r2SCAN gives an O atom (bonded to 1 In and 2 Ga; 2.80 Å from the defect) at an O vacancy holding two H (charge 0; as two H on metals; the missing O was bonded to 1 In, 1 Ga and 1 Zn; nearest metals Ga at 1.7 Å, Zn at 2.0 Å, In at 2.6 Å, Zn at 3.0 Å and In at 3.6 Å) in low-density amorphous InGaZnO4 (5.24 g/cm³) (remark: such values missed their lab check; a learned potential made the glass; includes a lasting rearrangement of the glass) a quadrupole coupling C_Q of ¹⁷O of 5.48 MHz and a field-gradient asymmetry η of 0.51.
r2SCAN predicts that an O atom (bonded to 3 Ga; 2.46 Å from the defect) at an O vacancy holding two H (charge 0; as two H on metals; the missing O was bonded to 3 Ga; nearest metals Ga at 1.7 Å, Ga at 1.9 Å, Ga at 2.3 Å, Ga at 3.3 Å and Ga at 3.4 Å) in amorphous gallium-zinc oxide (5:1 Ga:Zn) (remark: such values missed their lab check; a learned potential made the glass) has a quadrupole coupling C_Q of ¹⁷O of 3.50 MHz and a field-gradient asymmetry η of 0.52.
r2SCAN gives an O atom (bonded to 1 In and 2 Ga; 2.73 Å from the defect) at an O vacancy holding two H (charge +2; as one H on metal and a hydroxyl; the missing O was bonded to 2 In and 2 Ga; nearest metals Ga at 1.7 Å, In at 2.3 Å, In at 2.4 Å, Ga at 2.6 Å and In at 3.5 Å) in a-InGaZnO (In:Ga:Zn = 3:2:1) (remark: such values missed their lab check; a learned potential made the glass) a quadrupole coupling C_Q of ¹⁷O of 4.32 MHz and a field-gradient asymmetry η of 0.77.
LAK on r²SCAN geometries gives an O atom (bonded to 4 Zn; 3.21 Å from the defect) at an O vacancy (charge 0; the missing O was bonded to 4 Zn; nearest metals Zn at 1.6 Å, Zn at 1.7 Å, Zn at 1.8 Å, Zn at 2.4 Å and Zn at 3.4 Å) in amorphous indium-zinc oxide (1:2 In:Zn) (remark: such values missed their lab check; a learned potential made the glass) a quadrupole coupling C_Q of ¹⁷O of 2.38 MHz.
HSE06 on r²SCAN geometries predicts that an O atom (bonded to 1 Ga and 2 Zn at 1.82 to 1.97 Å) in amorphous Ga-Zn oxide (Ga:Zn = 1:1) (defect-free, quenched sample 8) (remark: such values missed their lab check; a learned potential made the glass) has a quadrupole coupling C_Q of ¹⁷O of 5.45 MHz.
HSE06 on r²SCAN geometries gives an O atom (bonded to 3 Ga at 1.85 to 1.96 Å) in amorphous indium-gallium oxide (1:2 In:Ga) (quenched structure 8, no defects) (remark: such values missed their lab check; a learned potential made the glass) a quadrupole coupling C_Q of ¹⁷O of 5.61 MHz.
LAK on r²SCAN geometries predicts that an O atom (bonded to 3 In; 3.03 Å from the defect) at two interstitial H from a split H2 (charge 0; as one H on metal and a hydroxyl; the metals nearest to either H are In at 1.8 Å, Zn at 2.3 Å, Zn at 2.4 Å, In at 2.8 Å and In at 2.8 Å) in amorphous indium-zinc oxide (5:1 In:Zn) (remark: such values missed their lab check; a learned potential made the glass) has a quadrupole coupling C_Q of ¹⁷O of 7.57 MHz.
HSE06 on r²SCAN geometries predicts that an O atom (bonded to 1 In, 1 Ga and 1 Zn; 2.84 Å from the defect) at interstitial H (charge -1; as a hydroxyl; nearest metals Zn at 2.4 Å, Ga at 2.4 Å, Zn at 2.4 Å, Zn at 2.7 Å and Ga at 3.1 Å) in a-InGaZnO (In:Ga:Zn = 2:1:3) (remark: such values missed their lab check; a learned potential made the glass; it may ionize in a larger cell; metals trap two of the electrons, and in HSE06 such forms are almost never as stable as charge +1) has a quadrupole coupling C_Q of ¹⁷O of 5.35 MHz.
HSE06 on r²SCAN geometries predicts that an O atom (bonded to 4 Zn at 1.90 to 2.01 Å) in amorphous Ga-Zn oxide (Ga:Zn = 1:2) (defect-free, quenched sample 5) (remark: such values missed their lab check; a learned potential made the glass) has a quadrupole coupling C_Q of ¹⁷O of -1.38 MHz.
r2SCAN gives an O atom (bonded to 3 In; 2.84 Å from the defect) at an O vacancy (charge 0; the missing O was bonded to 1 In and 3 Zn; nearest metals In at 1.7 Å, Zn at 1.8 Å, Zn at 2.1 Å, Zn at 2.5 Å and In at 3.3 Å) in amorphous indium-zinc oxide (1:3 In:Zn) (remark: such values missed their lab check; a learned potential made the glass; it may ionize in a larger cell) a quadrupole coupling C_Q of ¹⁷O of 4.35 MHz and a field-gradient asymmetry η of 0.33.
r2SCAN gives an O atom (bonded to 4 In; 2.59 Å from the defect) at interstitial H (charge -1; as H on metal; nearest metals In at 1.9 Å, In at 1.9 Å, In at 2.5 Å, In at 3.1 Å and In at 3.4 Å) in amorphous indium-zinc oxide (2:1 In:Zn) (remark: such values missed their lab check; a learned potential made the glass; the structure isn't a minimum in HSE06; usually not the lowest form at this charge; includes a lasting rearrangement of the glass) a quadrupole coupling C_Q of ¹⁷O of 3.09 MHz and a field-gradient asymmetry η of 0.15.
r2SCAN gives an O atom (bonded to 3 In; 3.26 Å from the defect) at interstitial H (charge -1; as a hydroxyl; nearest metals In at 2.5 Å, In at 2.6 Å, In at 2.8 Å, In at 2.9 Å and In at 3.3 Å) in amorphous form of In2O3 (remark: such values missed their lab check; a learned potential made the glass; it may ionize in a larger cell; metals trap two of the electrons, and in HSE06 such forms are almost never as stable as charge +1) a quadrupole coupling C_Q of ¹⁷O of 5.01 MHz and a field-gradient asymmetry η of 0.18.
r2SCAN gives an O atom (bonded to 1 In, 1 Ga and 1 Zn; 3.33 Å from the defect) at an O vacancy (charge 0; the missing O was bonded to 1 In and 2 Ga; nearest metals Ga at 1.8 Å, In at 1.8 Å, Ga at 2.8 Å, Ga at 3.3 Å and Zn at 3.3 Å) in a-InGaZnO (In:Ga:Zn = 1:3:2) (remark: such values missed their lab check; a learned potential made the glass) a quadrupole coupling C_Q of ¹⁷O of 5.28 MHz and a field-gradient asymmetry η of 0.50.
r2SCAN gives an O atom (bonded to 2 Ga and 1 Zn; to 2 Ga without the defect; 3.32 Å from the defect) at an O vacancy holding one H (charge +1; as H on metal; the missing O was bonded to 2 Ga and 1 Zn; nearest metals Ga at 2.1 Å, Zn at 2.4 Å, Ga at 2.5 Å, Ga at 2.6 Å and Zn at 3.2 Å) in amorphous gallium-zinc oxide (2:1 Ga:Zn) (remark: such values missed their lab check; a learned potential made the glass) a quadrupole coupling C_Q of ¹⁷O of 5.25 MHz and a field-gradient asymmetry η of 0.33.
r2SCAN gives an O atom (bonded to 2 In and 2 Zn at 1.96 to 2.24 Å) in amorphous indium-zinc oxide (1:1 In:Zn) (quenched structure 7, no defects) (remark: such values missed their lab check; a learned potential made the glass) a quadrupole coupling C_Q of ¹⁷O of -2.82 MHz and a field-gradient asymmetry η of 0.57.
r2SCAN gives an O atom (bonded to 2 Ga and 2 Zn at 1.86 to 2.17 Å) in a-InGaZnO (In:Ga:Zn = 1:2:1) (quenched structure 7, no defects) (remark: such values missed their lab check; a learned potential made the glass; the sign means little, as η is near 1) a quadrupole coupling C_Q of ¹⁷O of 1.05 MHz and a field-gradient asymmetry η of 0.99.
r2SCAN gives an O atom (bonded to 1 In and 3 Zn; 2.85 Å from the defect) at interstitial H (charge -1; as a hydroxyl; nearest metals Zn at 2.3 Å, Zn at 2.4 Å, Zn at 2.5 Å, In at 2.5 Å and Zn at 2.8 Å) in a-InGaZnO (In:Ga:Zn = 5:1:6) (remark: such values missed their lab check; a learned potential made the glass; it may ionize in a larger cell; metals trap two of the electrons, and in HSE06 such forms are almost never as stable as charge +1) a quadrupole coupling C_Q of ¹⁷O of -1.09 MHz and a field-gradient asymmetry η of 0.70.
HSE06 on r²SCAN geometries gives an O atom (bonded to 2 In and 1 Ga; 2.66 Å from the defect) at an O vacancy (charge +2; the missing O was bonded to 2 In and 1 Ga; nearest metals Ga at 2.1 Å, In at 2.4 Å, In at 2.4 Å, Zn at 2.9 Å and In at 3.5 Å) in amorphous In-Ga-Zn oxide (In:Ga:Zn = 10:1:1) (remark: such values missed their lab check; a learned potential made the glass) a quadrupole coupling C_Q of ¹⁷O of 4.96 MHz.
r2SCAN gives an O atom (bonded to 2 In and 2 Ga; 3.11 Å from the defect) at an O vacancy (charge +2; the missing O was bonded to 2 In and 2 Zn; nearest metals In at 1.8 Å, Zn at 2.0 Å, Zn at 2.3 Å, In at 3.0 Å and Ga at 3.3 Å) in a-InGaZnO (In:Ga:Zn = 2:3:1) (remark: such values missed their lab check; a learned potential made the glass) a quadrupole coupling C_Q of ¹⁷O of 2.48 MHz and a field-gradient asymmetry η of 0.12.
r2SCAN predicts that an O atom (bonded to 2 In and 1 Ga; 2.52 Å from the defect) at an O vacancy holding two H (charge +2; as one H on metal and a hydroxyl; the missing O was bonded to 3 In and 1 Ga; nearest metals In at 2.0 Å, In at 2.2 Å, Ga at 2.4 Å, In at 2.8 Å and In at 3.8 Å) in amorphous indium-gallium oxide (1:1 In:Ga) (remark: such values missed their lab check; a learned potential made the glass) has a quadrupole coupling C_Q of ¹⁷O of 3.59 MHz and a field-gradient asymmetry η of 0.54.
HSE06 on r²SCAN geometries gives an O atom (bonded to 3 In at 2.08 to 2.24 Å) in amorphous indium-gallium oxide (2:1 In:Ga) (quenched structure 4, no defects) (remark: such values missed their lab check; a learned potential made the glass) a quadrupole coupling C_Q of ¹⁷O of 6.13 MHz.
r2SCAN predicts that an O atom (bonded to 2 In and 2 Zn; 3.26 Å from the defect) at an O vacancy (charge 0; the missing O was bonded to 2 In and 1 Ga; nearest metals Ga at 1.5 Å, In at 1.7 Å, In at 2.2 Å, Ga at 3.3 Å and Ga at 3.5 Å) in a-InGaZnO (In:Ga:Zn = 1:1:2) (remark: such values missed their lab check; a learned potential made the glass) has a quadrupole coupling C_Q of ¹⁷O of 2.01 MHz and a field-gradient asymmetry η of 0.79.
r2SCAN predicts that an O atom (bonded to 2 Ga and 1 Zn at 1.81 to 2.03 Å) in amorphous In-Ga-Zn oxide (In:Ga:Zn = 1:4:1) (defect-free, quenched sample 3) (remark: such values missed their lab check; a learned potential made the glass) has a quadrupole coupling C_Q of ¹⁷O of 5.36 MHz and a field-gradient asymmetry η of 0.25.
HSE06 on r²SCAN geometries gives an O atom (bonded to 3 In and 1 Zn; 2.72 Å from the defect) at an O vacancy holding one H (charge +1; as H on metal; the missing O was bonded to 3 In and 1 Zn; nearest metals In at 1.8 Å, Zn at 2.0 Å, In at 2.2 Å, Ga at 3.5 Å and Zn at 3.7 Å) in a-InGaZnO (In:Ga:Zn = 2:1:2) (remark: such values missed their lab check; a learned potential made the glass; includes a lasting rearrangement of the glass) a quadrupole coupling C_Q of ¹⁷O of -2.63 MHz.